ScVF₇ in Cmcm, No. 63 was studied in r2SCAN+U, where its enthalpy of formation equals -3.6 eV/atom.